DFT results

r²SCAN gives Co2AuCuN (P4/mmm) (remark: not the ground state) a near-Fermi-level density of states (DOS, window half-width ≈ 0.4 eV) of 0.685 states/eV per atom and a largest single-site spin moment (m_max) of 1.634 μ_B.